Simulation summary

When rhombohedral Zr3Rh4Zn (R-3m) is calculated with r2SCAN meta-GGA, the n(Zr 4d) per atom summed over filled states is 2.9, the Zr 4d-band center vs. EF (occupied states) is -3.31 eV, the n(Rh 4d) per atom summed over filled states is 8.4, the Rh 4d-band center vs. EF (occupied states) is -3.23 eV, the n(Zn 3d) per atom summed over filled states is 10 and the Zn 3d-band center vs. EF (occupied states) is -7.45 eV. We ran r2SCAN meta-GGA on TaVFe2 (P4/mmm) and found that its n(Ta 5d) per atom summed over filled states is 4.1, its Ta 5d-band center vs. EF (occupied states) is -2.61 eV, its n(V 3d) per atom summed over filled states is 3.9, its V 3d-band center vs. EF (occupied states) is -2.31 eV, its n(Fe 3d) per atom summed over filled states is 6.8 and its Fe 3d-band center vs. EF (occupied states) is -2.53 eV.